| crystal | symmetry | case | method | remark | isotropic ⁷³Ge hyperfine coupling a [MHz] | axial ⁷³Ge hyperfine coupling b (A∥ = a + 2b) [MHz] |
|---|---|---|---|---|---|---|
| diamond-cubic Ge | Fd-3m | S on Ge's site next to a vacancy of Ge, at the measured lattice, charge -1, spin 1/2, about Cs symmetry, nucleus: Ge with 4 Ge at 2.46 to 2.53 Å, 2.53 Å from the atom with the most spin, mean of 2 alike | PBEsol on HSE06 geometries | probably depends on the cell's size; sensitive to the k-mesh; the isotropic part lacks core polarization | -21.4 | -2.68 |
| zinc blende SiGe | F-43m, No. 216 | Hg-for-Si substitution (Hg_Si), an ordered alloy, charge +1, spin 3/2, about Td symmetry, nucleus: Ge with 4 Si at 2.40 Å, 6.08 Å from the atom with the most spin, mean of 12 alike | PBEsol on HSE06 geometries | the ground state is unsure; probably depends on the cell's size; sensitive to the k-mesh; the isotropic part lacks core polarization | -1.32 | -0.57 |